Compound  Symmetry  Theory  Electronic DOS in a window of about ±0.2 eV centered on the Fermi energy [states/eV per atom]  ⟨vF⟩ [10⁵ m/s]  Spin polarisation near the Fermi level [%]  Largest local magnetic moment (spin contribution) [μ_B]
Co3Ir  #65  TPSS  1.285  3.049  -53.51  1.875